| formula | space group | theory | remark | direction-averaged hole mass mh (harmonic mean) [m_e] |
|---|---|---|---|---|
| MgAlPSe | R3m, #160 | DFT (LDA) | - | 0.375 |
| CsScO2 | P63/mmc, #194 | TASK | - | 1.128 |
| Al3PAsSb | Cm | optPBE-vdW | doubtful | 0.425 |
| LiScSnPbO6 | R3, #146 | DFT (r2SCAN) | doubtful | 2.380 |
| HgZn2S2Te | P3m1, #156 | DFT (r2SCAN) | doubtful: the gap is so narrow that the bands may be inverted | 0.176 |
| AgAuAl2Se4 | I-4, #82 | SCAN+rVV10 | - | 0.387 |
| MgZn2Se3 | Cmc21, #36 | DFT (r2SCAN) | - | 0.410 |
| Cs2POF5 | I4mm, #107 | DFT (LDA) | doubtful | 2.778 |